First-principles data

Crystal & Case & Method & Remark & Result \\
\hline
amorphous In-Ga-Zn-O (In:Ga:Zn = 2:2:1) & O atom (bonded to 3 In; 3.91 Å from the defect) at interstitial H (charge -1; as H on metal; nearest metals In at 1.9 Å, In at 2.0 Å, In at 2.2 Å, Zn at 2.9 Å and Ga at 3.2 Å) & HSE06 on r2SCAN geometries & such values missed their lab check; a learned potential made the glass; usually not the lowest form at this charge & ¹⁷O QCC (C_Q) 4.62 MHz \\
low-density amorphous InGaZnO$_{4}$ (5.53 g/cm³) & O atom (bonded to 2 In and 2 Ga; 3.89 Å from the defect) at an O vacancy holding one H (charge +1; as H on metal; the missing O was bonded to 2 In, 1 Ga and 1 Zn; nearest metals Ga at 1.7 Å, Zn at 2.0 Å, In at 2.6 Å, In at 2.9 Å and Ga at 3.2 Å) & DFT (r2SCAN) & such values missed their lab check; a learned potential made the glass & ¹⁷O QCC (C_Q) -2.55 MHz; asymmetry η$_{Q}$ of the quadrupole coupling tensor 0.64 \\
amorphous In-Ga-Zn oxide (In:Ga:Zn = 4:1:1) & O atom (bonded to 2 In and 1 Ga; 3.42 Å from the defect) at an O vacancy (charge 0; the missing O was bonded to 2 In and 2 Ga; nearest metals Ga at 1.5 Å, Ga at 1.7 Å, In at 2.3 Å, In at 2.4 Å and Ga at 3.4 Å) & HSE06 on r2SCAN geometries & such values missed their lab check; a learned potential made the glass; the structure isn't a minimum in HSE06 & ¹⁷O QCC (C_Q) 4.05 MHz \\
amorphous ternary oxide containing indium and zinc in a mole ratio of 1 to 2 & O atom (bonded to 1 In and 2 Zn; 3.59 Å from the defect) at an O vacancy (charge +2; the missing O was bonded to 2 In and 2 Zn; nearest metals In at 2.2 Å, Zn at 2.3 Å, Zn at 2.4 Å, In at 2.6 Å and Zn at 3.4 Å) & LAK on r2SCAN geometries & such values missed their lab check; a learned potential made the glass; includes a lasting rearrangement of the glass & ¹⁷O QCC (C_Q) 4.67 MHz \\
amorphous Ga$_{2}$O$_{3}$ (a-Ga$_{2}$O$_{3}$) & O atom (neighbours Ga at 1.83 Å (which has 4 O), Ga at 1.92 Å (5 O), Ga at 1.99 Å (3 O); 3.23 Å from the defect) at an O vacancy (charge 0; the missing O was bonded to 3 Ga; nearest metals Ga at 1.6 Å, Ga at 1.6 Å, Ga at 3.0 Å, Ga at 3.1 Å and Ga at 3.8 Å) & LAK on r2SCAN geometries & such values missed their lab check; a learned potential made the glass & ¹⁷O QCC (C_Q) 6.05 MHz; asymmetry η$_{Q}$ of the quadrupole coupling tensor 0.08 \\
amorphous In-Ga-Zn-O (In:Ga:Zn = 3:1:2) & O atom (bonded to 2 In, 1 Ga and 1 Zn; 2.88 Å from the defect) at interstitial H (charge -1; as H on metal; nearest metals In at 1.8 Å, Zn at 1.8 Å, In at 2.8 Å, Zn at 2.8 Å and Zn at 3.0 Å) & LAK on r2SCAN geometries & such values missed their lab check; a learned potential made the glass; usually not the lowest form at this charge; includes a lasting rearrangement of the glass & ¹⁷O QCC (C_Q) 3.28 MHz \\
amorphous ternary oxide containing indium and gallium in a mole ratio of 3 to 1 & O atom (bonded to 3 In and 1 Ga; 3.29 Å from the defect) at interstitial H (charge -1; as a hydroxyl; nearest metals In at 2.6 Å, In at 2.8 Å, In at 2.8 Å, In at 2.9 Å and Ga at 3.0 Å) & HSE06 on r2SCAN geometries & such values missed their lab check; a learned potential made the glass; the structure isn't a minimum in HSE06; it may ionize in a larger cell; metals trap two of the electrons, and in HSE06 such forms are almost never as stable as charge +1; includes a lasting rearrangement of the glass & ¹⁷O QCC (C_Q) -2.66 MHz \\
amorphous In-Ga-Zn-O (In:Ga:Zn = 2:1:1) & O atom (bonded to 4 In; 2.46 Å from the defect) at interstitial H (charge -1; as a hydroxyl; nearest metals Zn at 2.3 Å, In at 2.6 Å, In at 2.7 Å, In at 3.0 Å and In at 3.0 Å) & DFT (r2SCAN) & such values missed their lab check; a learned potential made the glass; it may ionize in a larger cell; metals trap two of the electrons, and in HSE06 such forms are almost never as stable as charge +1; the sign means little, as η is near 1 & ¹⁷O QCC (C_Q) 3.19 MHz; asymmetry η$_{Q}$ of the quadrupole coupling tensor 0.94 \\
amorphous In-Ga-Zn oxide (In:Ga:Zn = 2:1:2) & O atom (bonded to 2 In and 1 Ga; to 3 In and 1 Ga without the defect; 3.55 Å from the defect) at interstitial H (charge +1; as a hydroxyl; nearest metals Ga at 2.3 Å, Zn at 2.5 Å, In at 2.5 Å, Ga at 2.6 Å and Zn at 2.9 Å) & HSE06 on r2SCAN geometries & such values missed their lab check; a learned potential made the glass & ¹⁷O QCC (C_Q) -4.70 MHz \\
amorphous In-Ga-Zn oxide (In:Ga:Zn = 4:2:3) & O atom (bonded to 2 In and 2 Zn; 3.98 Å from the defect) at an O vacancy (charge +2; the missing O was bonded to 2 In, 1 Ga and 1 Zn; nearest metals Zn at 2.0 Å, In at 2.2 Å, Ga at 2.3 Å, In at 2.6 Å and Zn at 3.1 Å) & DFT (r2SCAN) & such values missed their lab check; a learned potential made the glass & ¹⁷O QCC (C_Q) -2.65 MHz; asymmetry η$_{Q}$ of the quadrupole coupling tensor 0.34 \\
amorphous In-Ga-Zn oxide (In:Ga:Zn = 2:1:3) & O atom (bonded to 2 In, 1 Ga and 1 Zn; 3.06 Å from the defect) at an O vacancy (charge +2; the missing O was bonded to 1 In, 1 Ga and 2 Zn; nearest metals Zn at 2.1 Å, Zn at 2.1 Å, In at 2.4 Å, Ga at 2.6 Å and In at 3.0 Å) & LAK on r2SCAN geometries & such values missed their lab check; a learned potential made the glass & ¹⁷O QCC (C_Q) 2.83 MHz \\
amorphous In$_{2}$O$_{3}$ (a-In$_{2}$O$_{3}$) & O atom (bonded to 4 In; 3.09 Å from the defect) at interstitial H (charge -1; as a hydroxyl; nearest metals In at 2.6 Å, In at 2.7 Å, In at 2.8 Å, In at 2.9 Å and In at 2.9 Å) & DFT (r2SCAN) & such values missed their lab check; a learned potential made the glass; it may ionize in a larger cell; metals trap two of the electrons, and in HSE06 such forms are almost never as stable as charge +1; includes a lasting rearrangement of the glass & ¹⁷O QCC (C_Q) 3.42 MHz; asymmetry η$_{Q}$ of the quadrupole coupling tensor 0.75 \\